Calculated properties

Calculations on Co3Cu3Sn2 [R-3m] with DFT-PBE yield a volume per atom of 13.8 Å³/atom.